First-principles data

At the HSE06-D3(BJ)//r2SCAN+rVV10 level, the etch step (*Si)2(*SiH)SiF + F2(g) → (*Si)(*SiH)SiF2 + *SiF (F2 breaking the Si-Si back bond) on Si(100) 2×1 with both atoms of every dimer bearing one H (lateral cell area of 1.18 nm²) (remark: not checked against measurements) shows a ΔE_rxn (separated reactants → product) of -6.99 eV. According to rev-vdW-DF2//r2SCAN+rVV10, the reaction O-H* + HfCpCl3 → O-Hf(C5H5)Cl2* + HCl (HfCpCl3 = trichloro(cyclopentadienyl)hafnium) on amorphous SiO2 surface with an OH density of 4.1 nm⁻² (lateral cell area: 1.45 nm²) (remark: not checked against measurements; one patch of a glass that a learned potential made; the slab has a lower form) has a reaction energy from the separated reactants to the adsorbed products of -0.72 eV, an overall reaction energy, separated reactants to separated products of -0.41 eV and an E_des of the gaseous product of 0.31 eV. At the rev-vdW-DF2 level, the reaction dmbd* → CH3C(CH2)C(CH2)CH2* + H* on Ru/Si-terminated CsCl-type RuSi(110) (dmbd: 2,3-dimethylbutadiene) (remark: not checked against measurements) shows a surface reaction energy ΔE, each adsorbate in its own cell of 0.60 eV. According to RPBE//r2SCAN+rVV10, the reaction C2H3O2* → C2H3O* + O* at a full inhibitor layer of acetic acid (bound by AcOH → C2H3O2* + ½ H2; 7.4 per nm²) on bare W(110) (1.48 nm² cell) (remark: r2SCAN+rVV10 missed its lab check on layers' densities and losses; the products may lie far above their lowest places) has a ΔE_rxn (adsorbed products) of 2.30 eV. According to RPBE//rev-vdW-DF2, the reaction CH3OH* → CH3O* + H* on Rh(111) (remark: not checked against measurements) has a surface reaction energy ΔE, each adsorbate in its own cell of 0.04 eV. At the RPBE//rev-vdW-DF2 level, the reaction SiI* + H* → HI* + Si* on Ni/Si-terminated NiSi(010) (axes b < a < c) (remark: not checked against measurements) shows a surface reaction energy ΔE, each adsorbate in its own cell of 1.60 eV. According to rev-vdW-DF2//r2SCAN+rVV10, the reaction O-H* + RuO4 → O* and (RuO4·H)* on disordered RuO2 layer on Ru(0001), with 3.8 OH per nm² (a model of ruthenium's native oxide) (1.57 nm² cell) (remark: not checked against measurements; its electronic state is in doubt; one patch of a glass that a learned potential made; other bonds change too) has a reaction energy from the separated reactants to the adsorbed products of -0.87 eV. At the rev-vdW-DF2 level, the reaction CH3C(C)CHC(C)CH3* + O* → CH3C(C)CHC(C)CH2* + OH* on Ru(0001) (remark: not checked against measurements) shows a surface reaction energy ΔE, each adsorbate in its own cell of 0.82 eV. According to optB88-vdW//rev-vdW-DF2, *(CH3)3CN → *CH3C(CH2)(CH3)N + *H on TaSi2(10-12) (Si-terminated) (remark: not checked against measurements) has a surface reaction energy ΔE, each adsorbate in its own cell of -0.32 eV. At the r2SCAN+rVV10//rev-vdW-DF2 level, the reaction MoHCp2* → MoH(Cp)* + (Cp)* on Mo(321) (remark: this method puts whole depositions too far uphill) shows a surface reaction energy ΔE, each adsorbate in its own cell of -0.79 eV. At the r2SCAN+rVV10//rev-vdW-DF2 level, bond cleavage in TaCl4* yielding TaCl3* + Cl* on ε-TaN(10-11) terminated by N atoms (remark: this method puts whole depositions too far uphill) shows a surface reaction energy ΔE, each adsorbate in its own cell of -0.73 eV. According to ωB97M-V//r2SCAN+rVV10, the reaction O-[C6H11]* + Hf(NMe2)4 → O-Hf(NMe2)3* + [C6H11]NMe2 (Hf(NMe2)4 = tetrakis(dimethylamido)hafnium) at a full inhibitor layer of 3-hexyne (bound by hexyne + H* → C6H11*; 2.5 per nm²), less one molecule per cell, on amorphous HfO2 surface with an OH density of 6.7 nm⁻² (lateral cell area: 1.19 nm²) (remark: not checked against measurements; one patch of a glass that a learned potential made) has a reaction energy from the separated reactants to the adsorbed products of -1.74 eV. According to r2SCAN+rVV10, the reaction Cl* + H* → HCl(g) (recombinative desorption) at the two atoms of one dimer (Si-Cl and Si-H) on H-passivated Si(001)-2×1, except at the reaction site, with a single P atom in the closest non-bonded top-layer site of the same type (P without H, 2.36 nm² supercell) (remark: not checked against measurements; a bare dimer is flat rather than buckled in some state) has a reaction energy including product desorption of 3.04 eV, a reaction energy to the adsorbed products, before desorption of 2.89 eV and a desorption energy of the gas-phase product of 0.15 eV. At the RPBE//rev-vdW-DF2 level, the reaction CH3CH* → CH2CH* + H* on N/Ti-terminated TiN(100) (remark: not checked against measurements) shows a surface reaction energy ΔE, each adsorbate in its own cell of 0.20 eV. At the r2SCAN+rVV10 level, the reaction Si-C + NH3 → Si-NH2 + H-C of one molecule with one Si-C bond in amorphous SiBCN with 8 at.% H (Si28B24N54C8H10 model) (for one representative 1.81 Å Si–C bond, attacked Si coordinated by 2 N and 2 C, leaving C by 2 B and 2 Si, at 81°, 104° and 132° to the breaking bond) (remark: this method missed its lab check on reaction energies; the glass is a bond-switching model; other bonds change too; this glass's gap and easiest reactions may be those of defects; the attacked bond doesn't fully break) shows an E(product) − E(empty glass) − E(free molecule) of 2.89 eV. According to optB88-vdW//rev-vdW-DF2, the surface reaction CHCHCHCCHCO(ads) + O(ads) → CCHCHCCHCO(ads) + OH(ads) on Ir(111) (remark: not checked against measurements) has a surface reaction energy ΔE, each adsorbate in its own cell of 0.30 eV.